DFT results

r²SCAN gives the palladium silver sulfide Pd$_{3}$Ag$_{2}$S (P4$_{1}$32) a colour parameter L* of 71, a CIE a* of -1, a color parameter b* of 1 and a CIELAB chroma C* of 1.
r²SCAN gives the magnesium palladium arsenide Mg$_{2}$Pd$_{5}$As$_{2}$ (P4/mmm) a colour parameter L* of 82, a CIE a* of 2, a color parameter b* of 6 and a CIELAB chroma C* of 6.
r²SCAN predicts that the zinc aluminum sulfide ZnAl$_{5}$S$_{8}$ (F$\bar{4}$3m) has a colour parameter L* of 42, a CIE a* of -5, a color parameter b* of -10 and a CIELAB chroma C* of 11.
r²SCAN gives the Ag-In-Ga compound Ag$_{6}$InGa$_{12}$ (R$\bar{3}$m) a colour parameter L* of 92, a CIE a* of -1, a color parameter b* of 1 and a CIELAB chroma C* of 1.